With DD-RSH-CAM, we obtain for Rh on Bi's site in BiSbTe3 (space group P2/m) (an ordered alloy) (remark: this method missed its lab check) an only stable charge of 0.00 e.